Computed values

Compound & Space group & Case & Method & Remark & Result & experiment \\
\hline
Rb3Tl2InO6 & C2/m & - & DSH & - & calculated smallest direct gap 3.559 eV & - \\
ZnPdYLa & #216 & - & PET-MAD-S 1.6 (machine-learned potential) & - & bulk modulus 63 GPa & - \\
Ti$_3$TaHf$_2$N$_6$ & #155 & - & HSE06 hybrid DFT & - & density of states within about 0.4 eV of the Fermi level 0.278 states/eV per atom & - \\
Ta3Pd2 & I4/mmm & -2% biaxial strain in the (001) plane & SevenNet-0 (machine-learned potential) & - & lowest optical phonon at the zone centre (negative if imaginary) 76.43 cm⁻¹ & - \\
manganese copper nitride (Mn$_3$CuN) & #115 & - & r2SCAN meta-GGA & - & density of states within about 0.4 eV of the Fermi level 0.516 states/eV per atom; highest zone-centre vibration of the computed cell 672.2 cm⁻¹; largest spin moment on one atom 3.361 μB & Mn3CuN (tetragonal, P4/mmm): ordered moment 1.12 μB (for Mn, Mn III site, approximate) \\
ScInS2 & P63/mmc & - & HSE06 hybrid DFT & - & volume 22.6 Å³/atom & - \\
VTe2 & P63mc & - & HSE06+D3(BJ) & - & magnetic moment 0.53 μB/atom & - \\
Ni$_4$FeGe$_3$ & #123 & - & HSEsol & - & calculated band gap 0.00 eV & - \\
Ga$_3$InPSb$_3$ & #160 & - & PET-OMat-S (machine-learned potential) & - & elastic constant C44 24.42 GPa; Poisson's ratio (Hill average) 0.259; Vickers hardness (empirical estimate) 4.047 GPa; longitudinal speed of sound in a polycrystal 4.006 km/s; transverse speed of sound in a polycrystal 2.284 km/s; elastic Debye temperature 245.7 K & - \\
PdAuCa$_2$ & #123 & - & PET-OMAD-S (machine-learned potential) & - & volume 21.8 Å³/atom & - \\
PtBaSi$_3$ & #107 & - & DFT (PBEsol) & - & volume 19.2 Å³/atom & - \\
MgAs4O8 & P-1 & - & HSE06 hybrid DFT & doubtful: it relaxed to a cell whose proportions differ from the given one's by over 8% & formation energy -1.25 eV/atom & - \\
In$_3$CuP$_2$S$_2$ & #115 & - & TM & - & formation energy -0.30 eV/atom & - \\
K6O2Te & P-31m & on the lattice of K6O2Se & HSE06 hybrid DFT & - & calculated smallest direct gap 2.085 eV & - \\
VNbC & #122 & - & PET-MAD-S 1.6 (machine-learned potential) & without LO-TO splitting & highest zone-center phonon 721 cm-1 & - \\
ordered Hf$_{1.5}$Ti$_{0.5}$Rh & #123 & - & PET-MAD-S 1.6 (machine-learned potential) & - & elastic constant C44 59.98 GPa; Poisson's ratio (Hill average) 0.345; longitudinal speed of sound in a polycrystal 3.903 km/s; transverse speed of sound in a polycrystal 1.898 km/s; elastic Debye temperature 242.4 K & - \\